DFT results

HSE06 ΔSCF on r2SCAN+rVV10 geometries gives a C atom (in C9H17N2Zr; bonded to 3 H and N; one of 4 alike) of the adsorbed product of the step O-H* + ZrCp(NMe2)3 → O-Zr(C5H5)(NMe2)2* + HNMe2 on (101) surface of α-cristobalite SiO₂ with a single-silanol density of 4.9 nm⁻² (θ = 0.61 nm⁻²) (remark: not checked against measurements; the product may have lower forms) a C 1s binding energy shift with respect to C bound to 3 H and one N in gas-phase CpZr(NMe2)3 of 0.33 eV.
r2SCAN ΔSCF on r2SCAN+rVV10 geometries gives a C atom (bonded to 2 H and 2 C; one of 2 alike) of intact adsorbed BuOH on amorphous HfO2 with 6.7 OH per nm² (coverage 0.84 per nm²) (remark: not checked against measurements; one small patch, and a learned potential made the glass) a core-level C 1s binding-energy shift (relative to C bonded to 2 H and 2 C in gaseous BuOH, 1.52 and 1.52 Å from its heavy neighbours) of -0.77 eV, an initial-state part of the C 1s shift (relative to C bonded to 2 H and 2 C in gaseous BuOH, 1.52 and 1.52 Å from its heavy neighbours) of 0.41 eV and a final-state (screening) part of the C 1s shift (relative to C bonded to 2 H and 2 C in gaseous BuOH, 1.52 and 1.52 Å from its heavy neighbours) of -1.18 eV.